According to DFT (PBEsol), diffusion of S along the fcc Rh Σ5 (210)[001] symmetric tilt GB (remark: the same calculation in r2SCAN missed its lab check) has an E_seg relative to the most stable bulk Rh site (negative = bound) of -1.81 eV.